Simulation summary

- copper in Fm-3m, decohesion at a (110) layer of tin atoms substituting for copper, 1 Sn per 4 primitive in-plane unit cells (planar density 2.77 × 10¹⁴ cm⁻²), electrically neutral cell, fracture plane between layers initially 1.26 Å apart: RPBE on rescaled r2SCAN geometries (remark: not checked against measurements) rigid ΔW_sep per Sn atom (doped minus pure crystal) -1.08 eV, ideal cleavage strength (rigid separation, estimated at the opening where the r2SCAN stress peaks) 14.5 GPa, relative change in peak traction compared with the pure crystal, estimated at the r2SCAN peak opening -17.0 %
- gold in Fm-3m, decohesion at a (111) layer of tin atoms substituting for gold, 1 Sn per 4 primitive in-plane unit cells (planar density 3.39 × 10¹⁴ cm⁻²), electrically neutral cell, fracture plane between layers initially 2.38 Å apart: r2SCAN+rVV10 on r2SCAN geometries (remark: not checked against measurements) rigid ΔW_sep per Sn atom (doped minus pure crystal) -0.80 eV, ideal cleavage strength (rigid separation, estimated at the opening where the r2SCAN stress peaks) 11.8 GPa, relative change in peak traction compared with the pure crystal, estimated at the r2SCAN peak opening -22.2 %